Simulation summary

Q: What does r2SCAN+rVV10 give for the (411) Cs$_4$SnTe$_4$ surface (space group P$\bar{4}$3m, #215)?
A: The specific surface energy is 0.2 J/m².

Q: What does r2SCAN+rVV10 give for the (111) Cs$_2$Ba$_3$Bi$_4$ surface (space group Pnma, #62) (remark: may be polar)?
A: The specific surface energy is 0.5 J/m².

Q: What does DFT (PBEsol) give for the (11$\bar{2}$3) La$_2$Rh$_3$Ge surface (space group R$\bar{3}$m, #166)?
A: The specific surface energy is 1.4 J/m².

Task: estimate the DFT (r2SCAN) result for the (11$\bar{1}$) FeNi$_2$Ge$_2$ surface (space group Cm, #8).
Answer: specific surface energy 1.3 J/m²

Q: What does DFT (r2SCAN) give for the (001) surface of Cs3Au3Bi2 (space group P21/m) (remark: perhaps lowered by a distortion)?
A: The specific surface energy is 0.2 J/m².

Task: estimate the r2SCAN+U result for the (100) KFe$_2$OF$_5$ surface (space group P4/mmm, #123) (remark: may be polar).
Answer: specific surface energy 1.2 J/m²

Q: What does DFT (r2SCAN) give for the (001) V$_2$(CN$_2$)N$_2$ surface (space group C2/m, #12)?
A: The specific surface energy is 0.3 J/m².

Task: estimate the DFT (r2SCAN) result for the (100) Sc$_4$Co$_2$Pd$_5$Sn$_4$ surface (space group P$\bar{4}$2m, #111).
Answer: specific surface energy 1.4 J/m²

Q: What does DFT (PBEsol) give for the (114) MgNi$_3$Pd$_4$ surface (space group P4/mmm, #123)?
A: The specific surface energy is 1.7 J/m².

Task: estimate the r2SCAN+U result for the (021) NaBaCr$_2$F$_9$ surface (space group P2$_1$/c, #14).
Answer: specific surface energy 0.6 J/m²

Q: What does r2SCAN+rVV10 give for the (114) surface of LiAgFe2Te4 (space group I-4) (remark: may be polar)?
A: The specific surface energy is 0.5 J/m².

Q: What does r2SCAN+rVV10 give for the (110) surface of Sr2AuBi (space group Fm-3m)?
A: The specific surface energy is 0.7 J/m².

Q: What does DFT (r2SCAN) give for the (11-23) surface of Ba3Sb2O8 (space group R-3m)?
A: The specific surface energy is 0.6 J/m².

Task: estimate the DFT (r2SCAN) result for the (10$\bar{1}$1) NaFe$_4$N$_4$ surface (space group P$\bar{3}$m1, #164).
Answer: specific surface energy 1.5 J/m²

Q: What does DFT (r2SCAN) give for the (10$\bar{1}$1) D024 HfPt$_3$ surface?
A: The specific surface energy is 2.3 J/m².

Q: What does r2SCAN+rVV10 give for the (11$\bar{2}$3) BiHg$_3$Se$_3$SBr surface (space group P6$_3$mc, #186)?
A: The specific surface energy is 0.4 J/m².

Task: estimate the DFT (PBEsol) result for the (001) surface of V7Tc7Ni3Al4B14 (space group Amm2) (no spin).
Answer: specific surface energy 2.4 J/m²

Task: estimate the r2SCAN+rVV10 result for the (100) NaCl-type SnSe surface.
Answer: specific surface energy 0.3 J/m²

Task: estimate the r2SCAN+U result for the (100) surface of AgFe2OF5 (space group Pmma).
Answer: specific surface energy 0.7 J/m²

Q: What does DFT (r2SCAN) give for the (111) NbV$_2$Ga surface (space group P4$_2$/mmc, #131)?
A: The specific surface energy is 2.2 J/m².

Q: What does DFT (r2SCAN) give for tetragonal Mg₂Rh₅ZnB₂(310) surface (space group P4/mbm)?
A: The specific surface energy is 2.0 J/m².

Q: What does DFT (r2SCAN) give for the (001) surface of BaMgS2 (space group Pnma)?
A: The specific surface energy is 0.6 J/m².

Task: estimate the DFT (r2SCAN) result for the (103) surface of LaCdBiO (space group P4/nmm) (remark: may be polar).
Answer: specific surface energy 0.6 J/m²

Task: estimate the DFT (r2SCAN) result for the (01$\bar{1}$3) ScW$_2$Re$_2$C$_4$ surface (space group P3m1, #156).
Answer: specific surface energy 2.7 J/m²